At the r2SCAN meta-GGA level, La$_{2}$Ga$_{3}$Al$_{3}$ in Pm shows an unscreened free-carrier plasma energy ħω_p of 3.63 eV, a lowest of the three principal unscreened plasma energies of 2.73 eV, a lowest plasmon energy of 13.28 eV, a Q$_{LSP}$ (−ε′/ε″) at 633 nm of 0.31, a percentage of solar radiation absorbed by an opaque slab of 37 % and a daylight transmission at 10 nm thickness of 18 %.

According to r2SCAN meta-GGA, TaNiB in Cmcm has an unscreened free-carrier plasma energy ħω_p of 3.63 eV, a lowest of the three principal unscreened plasma energies of 2.11 eV, a lowest plasmon energy of 21.32 eV, a percentage of solar radiation absorbed by an opaque slab of 44 %, a daylight transmission at 10 nm thickness of 19 % and a hyperbolic bandwidth of 0.00 eV.

At the r2SCAN meta-GGA level, SrCa$_{2}$AlO in P4/mmm shows an unscreened free-carrier plasma energy ħω_p of 3.12 eV, a lowest of the three principal unscreened plasma energies of 1.86 eV, a lowest plasmon energy of 8.32 eV, a percentage of solar radiation absorbed by an opaque slab of 60 %, a daylight transmission at 10 nm thickness of 40 % and a hyperbolic bandwidth of 0.57 eV.

At the r2SCAN meta-GGA level, Zr$_{2}$GaSi in Amm2 shows an unscreened free-carrier plasma energy ħω_p of 3.72 eV, a lowest of the three principal unscreened plasma energies of 2.86 eV, a lowest plasmon energy of 16.85 eV, a percentage of solar radiation absorbed by an opaque slab of 49 %, a daylight transmission at 10 nm thickness of 26 % and a hyperbolic bandwidth of 0.00 eV.

According to r2SCAN meta-GGA, YRhIrGe2 in P4/nmm has an unscreened free-carrier plasma energy ħω_p of 4.18 eV, a lowest of the three principal unscreened plasma energies of 2.82 eV, a lowest plasmon energy of 18.58 eV, a Q$_{LSP}$ (−ε′/ε″) at 633 nm of 0.05, a percentage of solar radiation absorbed by an opaque slab of 44 % and a daylight transmission at 10 nm thickness of 31 %.

At the r2SCAN meta-GGA level, MgIn6Ga2 in Immm shows an unscreened free-carrier plasma energy ħω_p of 7.38 eV, a lowest of the three principal unscreened plasma energies of 6.61 eV, a lowest plasmon energy of 11.65 eV, a Q$_{LSP}$ (−ε′/ε″) at 633 nm of 1.9, a percentage of solar radiation absorbed by an opaque slab of 13 % and a daylight transmission at 10 nm thickness of 14 %.

According to r2SCAN meta-GGA, Co$_{4}$InSn$_{6}$ in I$\bar{4}$2m has an unscreened free-carrier plasma energy ħω_p of 3.16 eV, a lowest plasmon energy of 14.54 eV, a percentage of solar radiation absorbed by an opaque slab of 49 %, a daylight transmission at 10 nm thickness of 20 %, a hyperbolic bandwidth of 0.00 eV and an average interband contribution to Im(ε) in the 800–2500 nm range of 20.

According to r2SCAN meta-GGA, HfGa$_{2}$Al$_{8}$ in Immm has an unscreened free-carrier plasma energy ħω_p of 5.58 eV, a lowest plasmon energy of 15.32 eV, a Q$_{LSP}$ (−ε′/ε″) at 633 nm of 0.32, a percentage of solar radiation absorbed by an opaque slab of 28 %, a daylight transmission at 10 nm thickness of 12 % and a hyperbolic bandwidth of 0.00 eV.